DFT results

A15 niobium-germanium (space group Pm-3n, cubic) | r²SCAN | heat of formation -0.33 eV per atom